Simulation summary

formula	space group	functional	result
tetragonal Zr₂CsP₂	I4/mmm	MS2	near-Fermi-level density of states (DOS, window half-width ≈ 0.2 eV) 0.473 states/eV per atom
SiC	P-6m2	PBE+D3(BJ)	near-Fermi-level density of states (DOS, window half-width ≈ 0.2 eV) 0.288 states/eV per atom; average v_F 10.68 10⁵ m/s; structural energy difference relative to the P63/mmc form 643.1 meV/atom